Within MACE-MPA-0 (machine-learned potential), Cu7InO4 in C2/m, #12 is found to have a volume of 14.4 Å³/atom.
MgAu2Al in P63/mmc was studied in r2SCAN, where its volume equals 17.9 Å³/atom.